Relaxed structures from a DFT study of Cu on Ga's site at the As core of the Lomer edge dislocation in GaAs (F-43m)

They can include metastable forms and reference structures, such as a clean host or a free molecule. Learned potentials proposed many of the starting structures, and made any amorphous part.

The defect in the dipole's cell (As280CuGa279, charge -2), relaxed in r2SCAN:
560
Lattice="19.9079 -20.1493 -2.0116 19.9108 20.1493 1.9971 0 0 16.0337" pbc="T T T"
Ga 19.939 -17.999 -0.015
As 22.042 -16.561 -0.009
As 18.071 -16.5 -0.007
Ga 24.436 -12.28 -0.009
Ga 20.445 -12.246 -0.008
Ga 16.545 -12.148 -0.008
Ga 12.632 -11.986 -0.009
As 26.515 -10.882 -0.01
As 18.532 -10.754 -0.006
As 22.458 -10.807 -0.009
As 10.616 -10.675 -0.004
As 14.638 -10.68 -0.006
Ga 8.629 -6.675 -0.003
Ga 12.598 -6.676 -0.005
Ga 16.501 -6.564 -0.006
Ga 20.377 -6.473 -0.008
Ga 24.399 -6.458 -0.01
Ga 28.503 -6.358 -0.011
Ga 32.582 -6.365 -0.011
As 10.614 -5.364 -0.004
As 6.723 -5.224 -0.003
As 14.505 -5.225 -0.005
As 18.359 -5.037 -0.007
As 22.328 -5.026 -0.008
As 26.376 -4.967 -0.01
As 34.682 -4.965 -0.012
As 30.545 -4.838 -0.011
Ga 9.396 -1.238 -0.004
Ga 11.831 -1.239 -0.004
Ga 5.546 -0.821 -0.002
Ga 15.678 -0.821 -0.006
Ga 1.526 -0.734 -0.001
Ga 19.696 -0.741 -0.007
Ga 23.738 -0.693 -0.009
Ga 37.264 -0.664 -0.014
Ga 27.859 -0.594 -0.01
Cu 33.336 -0.619 -0.013
As 32.831 -1.965 1.899
Ga 35.931 2.19 1.934
Ga 32.251 2.638 1.896
As 19.536 -19.402 1.991
Ga 18.292 -15.095 1.993
Ga 22.255 -15.14 1.995
As 20.329 -13.667 1.998
As 24.347 -13.735 1.995
As 16.47 -13.523 1.996
Ga 18.533 -9.361 1.997
Ga 22.464 -9.361 1.995
Ga 26.512 -9.387 1.993
Ga 10.615 -9.334 2
Ga 14.628 -9.335 1.997
As 8.605 -8.017 2.001
As 12.624 -8.017 1.999
As 16.579 -7.933 1.998
As 20.474 -7.898 1.996
As 24.473 -7.924 1.994
As 28.519 -7.872 1.99
Ga 10.613 -4.03 2
Ga 6.838 -3.861 2.001
Ga 14.387 -3.863 1.999
Ga 18.166 -3.623 1.997
Ga 22.145 -3.591 1.995
Ga 26.26 -3.5 1.99
Ga 34.753 -3.497 2.002
Ga 30.66 -3.335 2.007
As 8.789 -2.513 2
As 12.438 -2.514 2
As 5.112 -2.215 2.002
As 16.112 -2.214 1.997
As 20.054 -2.148 1.996
As 24.072 -2.117 1.993
As 36.956 -2.118 1.981
As 28.263 -2.022 1.985
Ga 8.178 1.91 2.001
Ga 13.048 1.91 1.998
Ga 4.048 2.101 2.002
Ga 17.18 2.099 1.997
Ga 21.195 2.147 1.996
Ga 25.137 2.206 1.991
Ga 28.797 2.686 1.982
As 10.616 3.106 2
As 6.239 3.468 2.001
As 14.992 3.466 1.999
As 19.098 3.584 1.997
As 23.071 3.638 1.996
As 26.772 3.938 1.997
As 34.273 3.913 1.987
As 30.54 4.271 1.992
Ga 8.604 7.721 2.001
Ga 12.634 7.72 2
Ga 16.707 7.866 1.998
Ga 20.7 7.901 1.997
Ga 24.594 8.008 1.995
Ga 28.511 8.168 1.994
As 10.618 9.242 2
As 14.629 9.264 1.999
As 18.686 9.336 1.998
As 22.607 9.397 1.996
As 26.502 9.471 1.996
Ga 24.637 13.588 1.995
Ga 16.74 13.693 1.998
Ga 20.758 13.68 1.997
As 18.809 15.125 1.997
As 22.778 15.112 1.996
Ga 33.191 -0.679 3.949
Ga 19.934 -18.007 3.996
As 22.035 -16.565 3.999
As 18.061 -16.512 3.997
Ga 24.434 -12.282 3.998
Ga 20.442 -12.248 4.001
Ga 16.543 -12.148 3.999
Ga 12.632 -11.984 4.002
As 26.514 -10.883 3.997
As 18.53 -10.755 4.002
As 22.456 -10.808 4
As 10.616 -10.674 4.005
As 14.639 -10.678 4.003
Ga 8.629 -6.675 4.005
Ga 12.598 -6.675 4.003
Ga 16.5 -6.564 4.002
Ga 20.375 -6.474 4
Ga 24.394 -6.46 3.997
Ga 28.486 -6.376 3.999
Ga 32.58 -6.383 4.004
As 10.614 -5.363 4.004
As 6.723 -5.223 4.005
As 14.504 -5.224 4.003
As 18.358 -5.037 4.001
As 22.326 -5.026 3.999
As 26.371 -4.97 3.993
As 34.687 -4.988 3.996
As 30.529 -4.866 3.993
Ga 9.395 -1.237 4.004
Ga 11.83 -1.238 4.004
Ga 5.541 -0.821 4.005
Ga 15.68 -0.822 4.002
Ga 1.519 -0.739 4.003
Ga 19.699 -0.741 4
Ga 23.743 -0.697 3.996
Ga 37.285 -0.698 3.979
Ga 27.847 -0.624 3.981
As 7.744 0.528 4.005
As 13.48 0.528 4.002
As 3.667 0.695 4.006
As 17.556 0.694 4
As 21.592 0.745 3.999
As 25.634 0.818 3.997
As 35.4 0.821 3.968
As 29.298 1.348 3.989
As 31.786 1.343 3.968
Ga 10.616 4.633 4.004
Ga 6.402 4.911 4.006
Ga 14.83 4.909 4.003
Ga 18.885 5.008 4.001
Ga 22.853 5.053 4
Ga 26.68 5.306 3.999
Ga 34.367 5.288 3.981
Ga 30.531 5.568 3.99
As 8.582 6.213 4.005
As 12.651 6.211 4.003
As 16.795 6.41 4.002
As 20.814 6.476 4.001
As 24.665 6.633 4.001
As 28.52 6.835 3.999
As 32.538 6.835 3.996
Ga 10.622 10.751 4.005
Ga 14.637 10.758 4.004
Ga 18.679 10.785 4.002
Ga 22.605 10.793 4
Ga 26.512 10.816 4
As 16.673 12.221 4.001
As 24.56 12.218 3.999
As 12.631 12.272 4.003
As 20.664 12.252 4.001
Ga 22.966 16.529 4
Ga 18.978 16.568 3.998
As 21.078 18.002 3.997
As 19.537 -19.404 6.005
Ga 18.284 -15.104 6.005
Ga 22.252 -15.143 6.004
As 20.324 -13.673 6.004
As 24.343 -13.737 6.002
As 16.473 -13.521 6.006
Ga 18.532 -9.362 6.006
Ga 22.462 -9.362 6.003
Ga 26.506 -9.394 6.003
Ga 10.615 -9.333 6.009
Ga 14.628 -9.334 6.007
As 8.605 -8.017 6.009
As 12.624 -8.016 6.008
As 16.579 -7.932 6.007
As 20.473 -7.899 6.005
As 24.471 -7.925 6.002
As 28.513 -7.882 6.001
Ga 10.613 -4.03 6.008
Ga 6.838 -3.861 6.009
Ga 14.387 -3.863 6.008
Ga 18.165 -3.624 6.005
Ga 22.142 -3.593 6.003
Ga 26.242 -3.516 6
Ga 34.807 -3.53 5.996
Ga 30.548 -3.378 5.999
As 8.788 -2.513 6.008
As 12.438 -2.514 6.009
As 5.112 -2.215 6.01
As 16.112 -2.214 6.006
As 20.054 -2.148 6.005
As 24.069 -2.117 6.002
As 36.971 -2.117 5.993
As 28.24 -2.023 5.998
As 32.814 -2.028 6.002
Ga 8.175 1.909 6.009
Ga 13.048 1.91 6.007
Ga 4.042 2.098 6.01
Ga 17.182 2.098 6.005
Ga 21.198 2.145 6.004
Ga 25.139 2.202 6.001
Ga 35.909 2.188 5.976
Ga 28.802 2.675 5.993
Ga 32.261 2.665 5.979
As 10.614 3.104 6.008
As 6.234 3.467 6.009
As 14.993 3.465 6.006
As 19.1 3.583 6.005
As 23.074 3.636 6.004
As 26.777 3.931 6.002
As 34.279 3.929 5.997
As 30.533 4.275 5.999
Ga 8.602 7.718 6.009
Ga 12.633 7.717 6.008
Ga 16.709 7.864 6.007
Ga 20.701 7.9 6.005
Ga 24.595 8.009 6.005
Ga 28.512 8.167 6.002
As 10.617 9.239 6.008
As 14.63 9.261 6.007
As 18.687 9.335 6.006
As 22.608 9.398 6.005
As 26.504 9.47 6.004
Ga 24.637 13.588 6.003
Ga 16.751 13.679 6.011
Ga 20.76 13.679 6.004
As 18.81 15.124 6.002
As 22.778 15.113 6.004
Ga 19.934 -18.007 8.014
As 22.035 -16.565 8.009
As 18.061 -16.513 8.012
Ga 24.433 -12.284 8.007
Ga 20.442 -12.248 8.007
Ga 16.543 -12.148 8.013
Ga 12.632 -11.984 8.013
As 26.511 -10.887 8.006
As 18.53 -10.755 8.01
As 22.456 -10.809 8.006
As 10.616 -10.675 8.013
As 14.638 -10.678 8.011
Ga 8.629 -6.675 8.014
Ga 12.597 -6.675 8.012
Ga 16.5 -6.564 8.011
Ga 20.374 -6.474 8.008
Ga 24.39 -6.464 8.007
Ga 28.477 -6.384 8.006
Ga 32.58 -6.388 8.005
As 10.613 -5.363 8.013
As 6.723 -5.223 8.014
As 14.504 -5.224 8.012
As 18.358 -5.037 8.01
As 22.325 -5.026 8.008
As 26.367 -4.973 8.007
As 34.686 -4.983 8.005
As 30.525 -4.868 8.006
Ga 9.394 -1.237 8.013
Ga 11.83 -1.238 8.013
Ga 5.541 -0.822 8.015
Ga 15.68 -0.822 8.01
Ga 1.52 -0.742 8.016
Ga 19.699 -0.742 8.009
Ga 23.742 -0.699 8.008
Ga 37.297 -0.705 8.003
Ga 27.84 -0.627 8.007
Ga 33.215 -0.636 8.003
As 7.743 0.528 8.014
As 13.481 0.528 8.011
As 3.666 0.695 8.016
As 17.557 0.694 8.009
As 21.593 0.745 8.009
As 25.633 0.817 8.008
As 35.413 0.82 8.002
As 29.289 1.347 8.006
As 31.775 1.348 8.005
Ga 10.615 4.631 8.012
Ga 6.399 4.909 8.014
Ga 14.831 4.908 8.011
Ga 18.887 5.006 8.01
Ga 22.855 5.051 8.009
Ga 26.685 5.301 8.007
Ga 34.37 5.294 8.004
Ga 30.531 5.567 8.006
As 8.58 6.21 8.012
As 12.651 6.209 8.011
As 16.796 6.408 8.01
As 20.816 6.474 8.009
As 24.669 6.629 8.007
As 28.522 6.834 8.007
As 32.538 6.835 8.005
Ga 10.618 10.742 8.014
Ga 14.64 10.75 8.013
Ga 18.683 10.779 8.012
Ga 22.605 10.793 8.008
Ga 26.512 10.816 8.007
As 16.676 12.212 8.013
As 24.56 12.218 8.007
As 12.63 12.261 8.014
As 20.664 12.252 8.009
Ga 22.967 16.527 8.008
Ga 18.989 16.556 8.007
As 21.079 18.002 8.007
As 19.537 -19.402 10.019
Ga 18.292 -15.095 10.016
Ga 22.255 -15.14 10.013
As 20.329 -13.667 10.011
As 24.346 -13.736 10.011
As 16.47 -13.523 10.016
Ga 18.533 -9.361 10.014
Ga 22.462 -9.362 10.011
Ga 26.506 -9.395 10.01
Ga 10.615 -9.334 10.018
Ga 14.627 -9.336 10.016
As 8.605 -8.017 10.018
As 12.624 -8.017 10.016
As 16.579 -7.933 10.015
As 20.474 -7.899 10.013
As 24.471 -7.925 10.012
As 28.513 -7.882 10.011
Ga 10.613 -4.03 10.017
Ga 6.838 -3.861 10.018
Ga 14.387 -3.863 10.016
Ga 18.165 -3.624 10.014
Ga 22.142 -3.593 10.013
Ga 26.242 -3.516 10.014
Ga 34.808 -3.53 10.013
Ga 30.549 -3.377 10.012
As 8.788 -2.513 10.017
As 12.438 -2.514 10.017
As 5.112 -2.215 10.02
As 16.112 -2.214 10.015
As 20.054 -2.148 10.014
As 24.069 -2.117 10.014
As 36.971 -2.117 10.013
As 28.24 -2.023 10.016
As 32.815 -2.026 10.007
Ga 8.175 1.909 10.018
Ga 13.048 1.91 10.015
Ga 4.042 2.098 10.021
Ga 17.182 2.098 10.014
Ga 21.198 2.145 10.014
Ga 25.139 2.202 10.016
Ga 35.908 2.187 10.028
Ga 28.802 2.675 10.019
Ga 32.261 2.665 10.03
As 10.614 3.104 10.017
As 6.234 3.467 10.018
As 14.993 3.465 10.015
As 19.101 3.583 10.014
As 23.074 3.636 10.014
As 26.777 3.931 10.012
As 34.279 3.929 10.011
As 30.533 4.275 10.013
Ga 8.6 7.715 10.017
Ga 12.633 7.714 10.016
Ga 16.71 7.861 10.015
Ga 20.703 7.897 10.013
Ga 24.595 8.008 10.01
Ga 28.512 8.167 10.011
As 10.616 9.235 10.017
As 14.631 9.257 10.016
As 18.689 9.33 10.015
As 22.608 9.397 10.011
As 26.504 9.47 10.011
Ga 24.637 13.588 10.012
Ga 16.754 13.677 10.015
Ga 20.762 13.677 10.014
As 18.812 15.123 10.014
As 22.778 15.113 10.013
Ga 19.939 -17.999 12.025
As 22.042 -16.562 12.017
As 18.072 -16.499 12.016
Ga 24.436 -12.281 12.016
Ga 20.444 -12.246 12.017
Ga 16.545 -12.148 12.02
Ga 12.632 -11.986 12.024
As 26.514 -10.883 12.016
As 18.532 -10.754 12.018
As 22.458 -10.807 12.016
As 10.616 -10.675 12.021
As 14.638 -10.68 12.019
Ga 8.629 -6.676 12.022
Ga 12.598 -6.676 12.02
Ga 16.5 -6.564 12.019
Ga 20.375 -6.474 12.017
Ga 24.394 -6.461 12.017
Ga 28.486 -6.376 12.013
Ga 32.58 -6.382 12.006
As 10.613 -5.363 12.021
As 6.723 -5.224 12.022
As 14.504 -5.225 12.02
As 18.358 -5.037 12.018
As 22.326 -5.026 12.017
As 26.371 -4.97 12.02
As 34.687 -4.988 12.014
As 30.53 -4.865 12.018
Ga 9.395 -1.237 12.021
Ga 11.83 -1.238 12.022
Ga 5.541 -0.821 12.024
Ga 15.68 -0.822 12.019
Ga 1.519 -0.74 12.028
Ga 19.698 -0.741 12.019
Ga 23.742 -0.696 12.02
Ga 37.285 -0.698 12.028
Ga 27.846 -0.623 12.032
As 7.744 0.528 12.023
As 13.48 0.528 12.02
As 3.667 0.695 12.026
As 17.556 0.694 12.018
As 21.591 0.745 12.018
As 25.633 0.818 12.02
As 35.401 0.822 12.036
As 29.298 1.349 12.023
As 31.786 1.344 12.042
Ga 10.616 4.632 12.021
Ga 6.401 4.91 12.023
Ga 14.831 4.908 12.02
Ga 18.885 5.007 12.019
Ga 22.853 5.052 12.018
Ga 26.68 5.306 12.015
Ga 34.367 5.288 12.028
Ga 30.531 5.569 12.022
As 8.581 6.211 12.022
As 12.651 6.209 12.021
As 16.795 6.408 12.02
As 20.815 6.475 12.018
As 24.665 6.633 12.014
As 28.52 6.835 12.015
As 32.538 6.835 12.013
Ga 10.618 10.742 12.02
Ga 14.64 10.75 12.018
Ga 18.684 10.779 12.017
Ga 22.606 10.792 12.016
Ga 26.512 10.816 12.015
As 16.676 12.212 12.018
As 24.56 12.218 12.015
As 12.63 12.261 12.019
As 20.665 12.251 12.018
Ga 22.967 16.527 12.018
Ga 18.989 16.556 12.021
As 21.079 18.002 12.019
Ga 33.192 -0.677 12.059
As 19.546 -19.402 14.022
Ga 18.296 -15.093 14.022
Ga 22.258 -15.139 14.021
As 20.333 -13.665 14.021
As 24.349 -13.734 14.02
As 16.473 -13.522 14.023
Ga 18.534 -9.361 14.023
Ga 22.464 -9.361 14.02
Ga 26.512 -9.387 14.02
Ga 10.614 -9.334 14.025
Ga 14.628 -9.336 14.024
As 8.604 -8.017 14.026
As 12.624 -8.018 14.024
As 16.58 -7.933 14.023
As 20.475 -7.898 14.022
As 24.473 -7.924 14.021
As 28.519 -7.872 14.022
Ga 10.613 -4.03 14.025
Ga 6.838 -3.861 14.026
Ga 14.387 -3.863 14.024
Ga 18.166 -3.624 14.022
Ga 22.145 -3.591 14.021
Ga 26.26 -3.5 14.023
Ga 34.754 -3.496 14.008
Ga 30.66 -3.336 14.004
As 8.788 -2.513 14.025
As 12.438 -2.514 14.025
As 5.112 -2.215 14.028
As 16.112 -2.214 14.023
As 20.054 -2.148 14.022
As 24.072 -2.116 14.023
As 36.957 -2.118 14.025
As 28.263 -2.022 14.028
Ga 8.178 1.91 14.027
Ga 13.048 1.91 14.024
Ga 4.048 2.101 14.029
Ga 17.181 2.099 14.022
Ga 21.196 2.147 14.022
Ga 25.137 2.206 14.026
Ga 28.797 2.686 14.031
As 10.615 3.105 14.025
As 6.239 3.468 14.027
As 14.992 3.465 14.024
As 19.098 3.584 14.023
As 23.071 3.638 14.022
As 26.772 3.938 14.017
As 34.274 3.913 14.021
As 30.54 4.272 14.019
Ga 8.603 7.719 14.026
Ga 12.633 7.718 14.025
Ga 16.708 7.865 14.023
Ga 20.7 7.9 14.022
Ga 24.595 8.008 14.02
Ga 28.511 8.168 14.019
As 10.618 9.24 14.027
As 14.63 9.261 14.025
As 18.687 9.335 14.024
As 22.608 9.397 14.021
As 26.502 9.471 14.019
Ga 24.637 13.588 14.02
Ga 16.751 13.678 14.02
Ga 20.76 13.678 14.023
As 18.811 15.123 14.026
As 22.778 15.112 14.022
As 32.832 -1.964 14.11
Ga 35.932 2.19 14.071
Ga 32.251 2.639 14.114
As 7.747 0.528 16.031
As 13.48 0.528 16.028
As 3.674 0.696 16.033
As 17.554 0.694 16.026
As 21.587 0.746 16.026
As 25.627 0.817 16.026
As 35.365 0.81 16.019
As 31.804 1.19 16.022
As 29.31 1.366 16.023
Ga 10.617 4.633 16.03
Ga 6.403 4.912 16.031
Ga 14.83 4.91 16.028
Ga 18.884 5.008 16.027
Ga 22.851 5.053 16.026
Ga 26.681 5.305 16.024
Ga 34.372 5.285 16.021
Ga 30.523 5.567 16.023
As 8.583 6.213 16.031
As 12.652 6.212 16.029
As 16.794 6.41 16.028
As 20.813 6.477 16.027
As 24.665 6.632 16.024
As 28.517 6.838 16.023
As 32.537 6.829 16.022
Ga 10.623 10.751 16.029
Ga 14.637 10.758 16.028
Ga 18.679 10.785 16.028
Ga 22.605 10.792 16.025
Ga 26.512 10.816 16.024
As 16.673 12.22 16.029
As 24.56 12.218 16.024
As 12.631 12.272 16.03
As 20.664 12.251 16.027
Ga 22.966 16.528 16.026
Ga 18.978 16.567 16.03
As 21.078 18.002 16.028
